{"formula": "Cu", "sg": "Fm-3m", "case": "kink in the {100}-microfaceted close-packed step (A step) on the (111) surface, using the kinked (9 7 13) surface without reconstruction, kink separation 6.3 Å, terraces of width 8.5 Å", "xc": "RPBE on rescaled PBEsol geometries", "remark": "the same calculation in r2SCAN+rVV10 missed its lab check", "kink creation energy [meV]": 111, "average thermal kink spacing estimated at 25 °C for non-interacting kinks [nm]": 9.8, "average thermal kink spacing estimated at 200 °C for non-interacting kinks [nm]": 2.2, "average thermal kink spacing estimated at 400 °C for non-interacting kinks [nm]": 1.1}